Computed values

DFT (r2SCAN) gives a Ru<sub>i</sub> center in rhombohedral BaTiO<sub>3</sub> (remark: the spin is unsure; a lower state may be missing) a number of unpaired electrons (q = 0) of 0.0, a local magnetic moment on the Ru atom in charge state +6, within its PAW sphere of 1.19 Bohr magnetons, a local magnetic moment on the Ru atom in charge state +5, within its PAW sphere of 1.71 Bohr magnetons, a local magnetic moment on the Ru atom in charge state +4, within its PAW sphere of 2.46 Bohr magnetons, a local magnetic moment on the Ru atom in charge state +3, within its PAW sphere of 2.12 Bohr magnetons and a local magnetic moment on the Ru atom in charge state +2, within its PAW sphere of 1.53 Bohr magnetons.
r²SCAN+rVV10 gives a Fe<sub>i</sub> center in galena (PbS) (remark: a lower state may be missing) a number of unpaired electrons (q = +3) of 5, a number of unpaired electrons (q = +2) of 4, a number of unpaired electrons (q = +1) of 3, a local magnetic moment on the Fe atom in charge state +3, within its PAW sphere of 3.56 Bohr magnetons, a local magnetic moment on the Fe atom in charge state +2, within its PAW sphere of 3.24 Bohr magnetons and a local magnetic moment on the Fe atom in charge state +1, within its PAW sphere of 2.90 Bohr magnetons.
DFT (r2SCAN) predicts that a Mo<sub>i</sub> center in luzonite Ga<sub>3</sub>AlAs<sub>4</sub> (P-43m) (chemically ordered alloy) (remark: the spin is unsure; a lower state may be missing) has a number of unpaired electrons (q = +2) of 2, a number of unpaired electrons (q = +1) of 1, a number of unpaired electrons (q = 0) of 0.0, a local magnetic moment on the Mo atom in charge state +2, within its PAW sphere of 1.42 Bohr magnetons and a local magnetic moment on the Mo atom in charge state +1, within its PAW sphere of 0.72 Bohr magnetons.
r²SCAN+rVV10 predicts that a Ru<sub>Sb</sub> center in monoclinic BiSbTe<sub>3</sub> (P2/m) (chemically ordered alloy) (remark: the spin is unsure) has a number of unpaired electrons (q = 0) of 1, a number of unpaired electrons (q = -1) of 0.0 and a local magnetic moment on the Ru atom in charge state 0, within its PAW sphere of 0.47 Bohr magnetons.
DFT (r2SCAN) gives an Ag<sub>Ga</sub> center in cubic Ga<sub>3</sub>AlP<sub>4</sub> (P-43m) (chemically ordered alloy) (remark: the spin is unsure) a number of unpaired electrons (q = +1) of 3, a number of unpaired electrons (q = -1) of 1, a number of unpaired electrons (q = -2) of 0.0 and a local magnetic moment on the Ag atom in charge state +1, within its PAW sphere of 0.33 Bohr magnetons.
DFT (r2SCAN) gives a Ce<sub>Al</sub> center in monoclinic ScAl<sub>7</sub>N<sub>8</sub> (Cm) (atomically ordered alloy, substitution at the 2a Wyckoff site, 4 neighbouring N atoms, average site–N distance 1.91 Å) (remark: the spin is unsure) a number of unpaired electrons (q = +1) of 0.0, a number of unpaired electrons (q = 0) of 1, a number of unpaired electrons (q = -1) of 2, a local magnetic moment on the Ce atom in charge state 0, within its PAW sphere of 0.85 Bohr magnetons and a local magnetic moment on the Ce atom in charge state -1, within its PAW sphere of 1.22 Bohr magnetons.
DFT (r2SCAN) predicts that a Ru<sub>Ga</sub> center in cubic Ga<sub>7</sub>AlAs<sub>8</sub> (F-43m) (atomically ordered alloy, substitution at the 4a Wyckoff site, 4 neighbouring As atoms, average site–As distance 2.46 Å) (remark: the spin is unsure) has a number of unpaired electrons (q = +1) of 0.0, a number of unpaired electrons (q = 0) of 1, a number of unpaired electrons (q = -1) of 0.0 and a local magnetic moment on the Ru atom in charge state 0, within its PAW sphere of 0.55 Bohr magnetons.
r²SCAN+rVV10 predicts that a Bi<sub>S</sub> center in 3R-MoS<sub>2</sub> (R3m) (Wyckoff 3a site, 3-fold coordinated by Mo, mean neighbour distance 2.40 Å) has a number of unpaired electrons (q = 0) of 1, a number of unpaired electrons (q = -1) of 0.0 and a local magnetic moment on the Bi atom in charge state 0, within its PAW sphere of 0.17 Bohr magnetons.
DFT (r2SCAN) gives a Pt<sub>Cd</sub> center in zinc-blende CdS (F-43m) (remark: the spin is unsure) a number of unpaired electrons (q = 0) of 2, a number of unpaired electrons (q = -1) of 1, a local magnetic moment on the Pt atom in charge state 0, within its PAW sphere of 0.99 Bohr magnetons and a local magnetic moment on the Pt atom in charge state -1, within its PAW sphere of 0.53 Bohr magnetons.
DFT (r2SCAN) predicts that a Ta<sub>Mg</sub> center in orthorhombic MgZnO<sub>2</sub> (Pmc2<sub>1</sub>) (chemically ordered alloy) (remark: the spin is unsure) has a number of unpaired electrons (q = +3) of 0.0 and a number of unpaired electrons (q = +2) of 1.
r²SCAN+rVV10 gives a Cu<sub>Sb</sub> center in orthorhombic Sb<sub>2</sub>Se<sub>3</sub> (Pnma) (4c Wyckoff site, 5 Se neighbors, mean distance 2.84 Å) (remark: the spin is unsure) a number of unpaired electrons (q = +2) of 0.0, a number of unpaired electrons (q = 0) of 0.0, a number of unpaired electrons (q = -1) of 1 and a number of unpaired electrons (q = -2) of 0.0.
DFT (r2SCAN) gives Ag on Ti's site in Pb2ZrTiO6 (R3m) (remark: the spin is unsure) a number of unpaired electrons (q = 0) of 1, a number of unpaired electrons (q = -2) of 1, a number of unpaired electrons (q = -3) of 0.0, a local magnetic moment on the Ag atom in charge state 0, within its PAW sphere of 0.33 Bohr magnetons and a local magnetic moment on the Ag atom in charge state -2, within its PAW sphere of 0.49 Bohr magnetons.
DFT (r2SCAN) predicts that an Ag<sub>i</sub> center in rutile MgF<sub>2</sub> (P4<sub>2</sub>/mnm) (remark: the spin is unsure; a lower state may be missing; the guest may have taken a host atom's site) has a number of unpaired electrons (q = +2) of 1, a number of unpaired electrons (q = +1) of 0.0, a number of unpaired electrons (q = -1) of 0.0 and a local magnetic moment on the Ag atom in charge state +2, within its PAW sphere of 0.61 Bohr magnetons.
r²SCAN+rVV10 gives a Sb<sub>Se</sub> center in tetragonal MgZnSe<sub>2</sub> (P-4m2) (chemically ordered alloy) (remark: the spin is unsure) a number of unpaired electrons (q = +3) of 0.0, a number of unpaired electrons (q = +2) of 1, a number of unpaired electrons (q = 0) of 1, a number of unpaired electrons (q = -1) of 0.0, a local magnetic moment on the Sb atom in charge state +2, within its PAW sphere of 0.32 Bohr magnetons and a local magnetic moment on the Sb atom in charge state 0, within its PAW sphere of 0.29 Bohr magnetons.
r²SCAN+rVV10 gives Bi-site vanadium in α-Bi<sub>2</sub>Te<sub>3</sub> a number of unpaired electrons (q = 0) of 2, a number of unpaired electrons (q = -1) of 3, a local magnetic moment on the V atom in charge state 0, within its PAW sphere of 2.10 Bohr magnetons and a local magnetic moment on the V atom in charge state -1, within its PAW sphere of 2.56 Bohr magnetons.
r²SCAN+rVV10 gives a Nb<sub>Sb</sub> center in stibnite Sb<sub>2</sub>S<sub>3</sub> (Pnma) (4c Wyckoff site, 5 S neighbors, mean distance 2.70 Å) (remark: the spin is unsure) a number of unpaired electrons (q = +2) of 0.0, a number of unpaired electrons (q = +1) of 1, a number of unpaired electrons (q = 0) of 2, a number of unpaired electrons (q = -2) of 2, a number of unpaired electrons (q = -4) of 2 and a local magnetic moment on the Nb atom in charge state +1, within its PAW sphere of 0.69 Bohr magnetons.